Simulation summary

Within WC, NiPt6Ge (space group P4/mmm) is found to have a N(E) within ~0.4 eV of EF of 1.163 states/eV per atom. Within PET-OMat-S (machine-learned potential), PdNiSi2 (space group P21/m) (+1.5% biaxial strain in the (001) plane) is found to have a volume per atom of 13.8 Å^3/atom. Within r2SCAN+rVV10, W2MoS4Se2 (space group P3m1) (+2% [0001] uniaxial strain) is found to have a theoretical smallest direct gap of 1.526 eV. Within GGA-PBE, cubic perovskite BaRuO3 (space group Pm-3m) is found to have a N(E) within ~0.4 eV of EF of 0.576 states/eV per atom, a spin polarization near the Fermi level of -1.63 % and a maximum spin magnetic moment on a single atom of 1.109 μB.